| formula | symmetry | case | functional | total energy per atom referenced to zero strain [meV/atom] | uniaxial stress (tension positive) [GPa] |
|---|---|---|---|---|---|
| Ru6Si5Ti | Cmmm, orthorhombic | -1% uniaxial strain along [010] | MACE-MPA-0 (machine-learned potential) | 1.292 | -3.218 |